Simulation summary

Formula, Space group, System, Theory, Remark, Result
alpha-Si3N4, -, "Ir_{Si}, 6c Wyckoff site, 4-fold coordinated by nitrogen at 1.74 Å on average, optimal growth conditions for incorporation, iridium and silicon chemical potentials of -0.07 and -1.6 eV relative to the pure elements", r2SCAN with HSE06 band edges, not converged with the cell's size; not checked against measurements, formation energy with Fermi level at valence band top (charge +2) 3.48 eV
gaseous FeF2(CO)3⁻, -, "doublet, anion of: tricarbonyldifluoroiron", B2GP-PLYP-D3(BJ)//ωB97X-D3(BJ), "the quartet is spin-contaminated, so the true gap may differ much; a ground state's spin is unsure; spin-contaminated", electronic energy of the quartet relative to the doublet 0.78 eV
clean (111) surface of bixbyite Y2O3, -, "reaction Y* + BBr3(g) → [1 B in Y's place]* + YBr3(g) at a top Y atom (originally bonded to 5 O), 1.94 nm² surface cell", ωB97M-V//r2SCAN+rVV10, not checked against measurements, reaction energy of the conversion 0.41 eV
W, Im-3m, "diffusion of W-site Si via W vacancies, path: the lowest for long-range travel", GGA-PBEsol, this method missed its lab check, migration barrier at a hydrostatic volume change of -1.5% 1.852 eV; migration barrier at a hydrostatic volume change of +1.5% 1.849 eV; migration barrier at -2% biaxial strain in the (110) plane in the most favourable orientation 1.719 eV; migration barrier at +2% biaxial strain in the (110) plane in the most favourable orientation 1.710 eV; migration barrier at -1% strain under uniaxial stress along [100] in the most favourable orientation 1.838 eV; migration barrier at +1% strain under uniaxial stress along [100] in the most favourable orientation 1.836 eV
amorphous-phase Ti35Si22N43, -, without spin polarization, r²SCAN, not checked against measurements; a learned potential made the glass, density 4.00 g/cm³; density of states at the Fermi level 0.35 states/(eV atom)
Al(CH3)3Br* → Al(CH3)3* + Br* step on the Al-terminated γ-TiAl(110) slab, -, -, RPBE//rev-vdW-DF2, this method puts whole depositions too far uphill, reaction energy (each species adsorbed separately) -0.02 eV
amorphous InGaZnO4, -, "random atom, defect-free", r2SCAN ΔSCF, not checked against measurements; a learned potential made the glass, "core-level O 1s binding-energy shift (relative to its element's mean in the defect-free film, mean over the 3 sites where it's bonded to 2 In and 2 Zn) -0.37 eV; core-level O 1s binding-energy shift (relative to its element's mean in the defect-free film, mean over the 3 sites where it's bonded to 3 In and 1 Ga) -0.01 eV; core-level O 1s binding-energy shift (relative to its element's mean in the defect-free film, mean over the 5 sites where it's bonded to 3 In and 1 Zn) -0.13 eV; core-level O 1s binding-energy shift (relative to its element's mean in the defect-free film, mean over the 5 sites where it's bonded to 1 In and 2 Ga) 0.30 eV; core-level O 1s binding-energy shift (relative to its element's mean in the defect-free film, mean over the 3 sites where it's bonded to 1 In, 2 Ga and 1 Zn) 0.42 eV; core-level O 1s binding-energy shift (relative to its element's mean in the defect-free film, mean over the 11 sites where it's bonded to 1 In, 1 Ga and 1 Zn) -0.21 eV"
the reaction SiI(CH3)3* → SiI(CH3)2* + CH3* on Mo(110), -, -, optB88-vdW//rev-vdW-DF2, not checked against measurements, reaction energy (each species adsorbed separately) 0.76 eV